{"formula": "ordered Sn1.5Ge1.5Cl8", "sg": "#1", "case": "uniaxial [100] strain of +4.5%, laterally clamped", "xc": "r2SCAN+rVV10", "orientationally averaged effective hole mass (harmonic average) [m_0]": 1.215, "E_strained − E_unstrained [meV/atom]": 4.430, "σ_uniaxial (tensile > 0) [GPa]": 1.061}
{"formula": "ordered Cd0.25Hg0.75S", "sg": "#215", "case": "keeping the MgHg3S4 lattice", "xc": "TASK", "orientationally averaged effective hole mass (harmonic average) [m_0]": 0.254}
{"formula": "CaIn2SiO6", "sg": "#9", "case": "under an applied pressure of 8 GPa", "xc": "DFT (PBEsol)", "remark": "doubtful", "orientationally averaged effective hole mass (harmonic average) [m_0]": 2.212}
{"formula": "rhombohedral Bi2Te3", "case": "under uniaxial strain of +2.4% in the [0001] direction", "xc": "HLE17", "orientationally averaged effective hole mass (harmonic average) [m_0]": 0.311, "measured": "unstrained Bi2Te3 (R-3m): hole mass = 0.2 m_e (300 K)"}
{"formula": "LaYO3", "sg": "P-6m2", "xc": "DFT (PBEsol)", "orientationally averaged effective hole mass (harmonic average) [m_0]": 1.579}
{"formula": "Li4Sr4As3P", "sg": "#6", "xc": "mBJ", "orientationally averaged effective hole mass (harmonic average) [m_0]": 0.438}
{"formula": "PdS2Br6", "sg": "#2", "xc": "TASK", "remark": "doubtful", "orientationally averaged effective hole mass (harmonic average) [m_0]": 1.666}
{"formula": "zircon-type LaVO4", "case": "under uniaxial strain of +2% in the [100] direction", "xc": "TPSS", "remark": "doubtful", "orientationally averaged effective hole mass (harmonic average) [m_0]": 1.548}
{"formula": "ZrSe2O6", "sg": "#164", "case": "under biaxial strain of +1.5% in the (0001) plane", "xc": "r2SCAN+D3(BJ)", "orientationally averaged effective hole mass (harmonic average) [m_0]": 1.892, "E_strained − E_unstrained [meV/atom]": 3.911, "mean biaxial stress (tension positive) [GPa]": 2.787}
{"formula": "ZrSn3SSe7", "sg": "#156", "xc": "rVV10", "remark": "doubtful: the gap is so narrow that the bands may be inverted", "orientationally averaged effective hole mass (harmonic average) [m_0]": 0.538}
{"formula": "Ga2AlB2N5", "sg": "R3m", "case": "at 3 GPa", "xc": "LAK", "orientationally averaged effective hole mass (harmonic average) [m_0]": 0.705}
{"formula": "C4H12Br4FeP", "sg": "#216", "xc": "r2SCAN+D3(BJ)", "orientationally averaged effective hole mass (harmonic average) [m_0]": 1.198, "maximum site-projected spin moment [Bohr magnetons]": 3.860}